Calculated properties

Crystal & Case & Theory & Remark & Result \\
\hline
non-crystalline HfO2 with an areal fluorine density of 6.7 atoms nm⁻² & reaction MoOCl4 → MoOCl3* + Cl* (with one of the surface's O pulled off it and onto the Mo in the product's settled form), 1.19 nm² of surface per supercell & r²SCAN+rVV10 & not checked against measurements; one patch of a glass that a learned potential made; the slab has a lower form & reaction energy (from the separated reactants to the adsorbed products, with the surface annealed) -1.96 eV \\
SiOCH model surface of methylated a-SiO2 (2.8 Si-CH3/nm², 1.4 OH/nm²) & reaction O-H* + Ru(acac)2(CO)2 → O-Ru(acac)(CO)2* + Hacac (Ru(acac)2(CO)2 = bis(acetylacetonato)dicarbonylruthenium) at a full inhibitor layer of acetic acid (bound by AcOH + OH* → C2H3O2* + H2O; 0.7 per nm²), 1.45 nm² supercell, gas pressure 10 Pa & transition-state theory on ωB97M-V//r²SCAN+rVV10 & not checked against measurements; crowded by its periodic images; from a constrained structure, not a true saddle; one patch of a glass that a learned potential made; the slab may have a lower form; the top may be a constrained point on the way into the layer; with estimated vibrations & Arrhenius activation energy of the reaction from the adsorbed state (250 °C) 1.88 eV; log10 of the rate constant of the reaction from the adsorbed state in s⁻¹ (250 °C) -6.5 \\
bare Ru(0001) & reaction Ru(tmm)(CO)3 → Ru(tmm)(CO)2* + CO* (Ru(tmm)(CO)3 = tricarbonyl(trimethylenemethane)ruthenium) at a full inhibitor layer of diethyl disulfide (bound by Et2S2 → 2 C2H5S*; 2.5 per nm²), less one molecule per cell,, 1.57 nm² cell, gas at 10 Pa & transition-state theory on optB88-vdW//r²SCAN+rVV10 & not checked against measurements; from a constrained structure, not a true saddle; the inhibitors move aside, over an unknown barrier; with estimated vibrations & log10 of the net rate per site in s⁻¹, ignoring competing reactions (150 °C) 4.2; log10 of the net rate per site in s⁻¹, ignoring competing reactions (250 °C) 4.2; log10 of the net rate per site in s⁻¹, ignoring competing reactions (350 °C) 4.1 \\
(NH2 + H)/Si(100)-(2×1) (1 NH2 and 1 H per dimer, all NH2 on the same side of the row) & tricarbonyl(trimethylenemethane)ruthenium adsorbed on a full inhibitor layer of butanethiol (bound by BuSH + NH2* → C4H9S* + NH3; 3.4 per nm²), less one molecule per cell,, 1.18 nm² of surface per supercell & r²SCAN+rVV10 & not checked against measurements & molecular adsorption energy (negative if bound) -0.60 eV \\
TiN(100) (clean surface) & tricarbonyl(trimethylenemethane)ruthenium adsorbed on a full inhibitor layer of pinacolborane (bound by HBpin → HBpin*; 2.2 per nm²), 1.78 nm² of surface per supercell & r²SCAN+rVV10 & not checked against measurements & molecular adsorption energy (negative if bound) -0.42 eV \\
bare (110) face of tungsten & reaction [C4H10Si]H* + Hf(NMe2)4 → [C4H10Si]Hf(NMe2)3* + HNMe2 (Hf(NMe2)4 = tetrakis(dimethylamido)hafnium) at a full inhibitor layer of butylsilane (bound by SiH3(nBu) → SiC4H11* + ½ H2; 4.7 per nm²), less one molecule per cell,, 1.48 nm² supercell, gas pressure 10 Pa & transition-state theory on r²SCAN+rVV10 & not checked against measurements; a higher saddle may lie on the way; an unconfirmed saddle; other bonds change too; the reference layer relaxed to a lower form; the true top may be higher; with estimated vibrations & log10 of the prefactor of the reaction from the adsorbed state in s⁻¹ (250 °C) 8.5 \\
bare (111) face of rhodium & reaction Ru(EtCp)2 → Ru(EtCp)* + EtCp* (Ru(EtCp)2 = bis(ethylcyclopentadienyl)ruthenium) at a full inhibitor layer of butanethiol (bound by BuSH → C4H9S* + ½ H2; 7.0 per nm²), 0.99 nm² of surface per supercell & optB88-vdW//r²SCAN+rVV10 & not checked against measurements; a surface atom is drawn up, over an unknown barrier; its electronic state is in doubt; r2SCAN+rVV10's magnetism here may be an artefact; the top may be a constrained point on the way into the layer & transition-state energy (relative to the separated reactants) 4.10 eV; shift of the transition-state energy by the inhibitor (inhibited less uninhibited surface, each at its best site) 6.24 eV \\
bare (110) face of molybdenum & MoCl5 adsorbed on a full inhibitor layer of 1,3-diisopropylimidazol-2-ylidene (bound by IiPr → C9H15N2* + ½ H2; 2.0 per nm²), 1.54 nm² of surface per supercell & rev-vdW-DF2//r²SCAN+rVV10 & not checked against measurements; the adsorbed precursor is ionized, so this holds only at about one per cell; the reference layer relaxed to a lower form & molecular adsorption energy (negative if bound) -2.16 eV \\